monoclinic Sn3Li2O7 (C2) by r2SCAN+rVV10 -> magnetic moment per atom 0.00 μB/atom
tetragonal Ga2BaTe4 (I422) by r2SCAN+rVV10 -> crystallographic density D_x 5.37 g/cm3, E_compound − E_competing phases 7 meV/atom, cohesive energy (E_coh) 3.54 eV per atom
cubic TaSi4N7(100) surface (F-43m) by r²SCAN -> surface formation energy 1.91 J/m2
trigonal In25Se24 (P-31m) by r2SCAN+rVV10 -> formation energy from the elements -0.59 eV per atom
triclinic CaAsOF5 (P1) by r²SCAN -> average volume per atom 13.5 Å^3/atom
marcasite-type ruthenium dinitride by r²SCAN -> average volume per atom 9.0 Å^3/atom
Rb8AuMo8Sb7O48 (C2), (100) surface by r²SCAN -> surface formation energy 1.00 J/m2
monoclinic NaGeSiN3(001) surface (P21) by band alignment in G0W0 (on r2SCAN's bands) -> ionisation potential of the most stable crystal face from one-shot GW 6.04 eV, G0W0 electron affinity of the most stable surface 0.49 eV
monoclinic HfTh2Sc15Ca6O32(100) surface (Pm) by r²SCAN -> surface formation energy 1.03 J/m2
orthorhombic dimanganese boride(011) surface (Fddd) by r²SCAN -> surface formation energy 2.38 J/m2
monoclinic TaMnMg4N6 (Cm) by r²SCAN -> bulk modulus B 134 GPa
ZrTiTc (P3m1), (01-12) surface by GGA-PBEsol -> surface formation energy 2.10 J/m2